First-principles data

When Ti3C2Si (P63/mmc) (-3% biaxial strain in the (0001) plane) is calculated with DFT-PBE, the a-axis length is 2.980 Å, the cell parameter along the c axis is 18.04 Å, the density ρ is 4.683 g/cm3, the mean nearest-neighbour (NN) spacing is 2.184 Å, the minimum distance from Ti to its nearest neighbors is 2.064 Å and the longest Ti bond length in the first coordination shell is 2.155 Å. Measurements on unstrained Ti3C2Si (P63/mmc) find a = 3.068 Å and a density of 4.51 g/cm³ (ceramic, bulk density, near fully dense, minor TiC and TiSi2, immersion).
We ran DFT-PBE on Mn3Co3Ga2 (R-3m) (+1.2% biaxial strain in the (0001) plane) (remark: doubtful) and found that its a-axis length is 4.129 Å, its cell parameter along the c axis is 20.23 Å, its density ρ is 8.024 g/cm3, its mean nearest-neighbour (NN) spacing is 2.490 Å, its minimum distance from Co to its nearest neighbors is 2.456 Å and its longest Co bond length in the first coordination shell is 2.536 Å.